| compound | space group | case | functional | remark | principal ¹¹⁵In hyperfine coupling constant of smallest magnitude [MHz] | ¹¹⁵In A-tensor principal component (middle in magnitude) [MHz] | A(¹¹⁵In) principal value (largest in magnitude) [MHz] |
|---|---|---|---|---|---|---|---|
| bixbyite indium oxide | Ia-3, No. 206 | (Zn_In + Ga_In) complex, charge 0, spin 1/2, on the In site with 6 O at a mean 2.18 Å and the In site with 6 O at a mean 2.19 Å, about C1 symmetry, nucleus: In with 6 O at 2.13 to 2.31 Å, 2.31 Å from the atom with the most spin | HSE06 hybrid DFT | a lower, rearranged state exists; the isotropic part lacks core polarization | -45.8 | -47.6 | -53.6 |